First-principles data

According to r2SCAN, SrCaZrPbO6 (R3) (+0.8% uniaxial strain along [1-100]) has a theoretical electronic band gap of 2.92 eV.
At the PBEsol level, Ga3Mo (Pm-3m) shows a net spin moment of 0.25 Bohr magnetons per atom.
According to MACE-MPA-0 (machine-learned potential), AlIrMgTi (F-43m) (+2.4% (001) biaxial strain) has an atomic volume of 15.6 Å3/atom.
At the PBEsol level, K2GeCl6 (I4/m) shows a total (electronic + ionic) dielectric constant of 7.7.
According to r2SCAN, NaCuC2 (P4/mmm) (remark: without LO-TO splitting) has a top zone-centre optical mode of 2001 cm⁻¹.
At the LDA level, Pb3Se3SnTe (R3m) (-3% (0001) biaxial strain) (remark: doubtful: differences from other cells or methods may come from unequal k-meshes, smearings or other settings) shows a min. optical phonon freq. at Γ (imag. as negative) of 20.55 cm⁻¹.
At the r2SCAN level, TaTi2W3 (Cmmm) shows an electronic density of states near the Fermi level (within about 0.2 eV) of 1.257 states/eV per atom.
At the LDA level, barium metatantalate (C2/m) shows an atomic volume of 15.1 Å3/atom.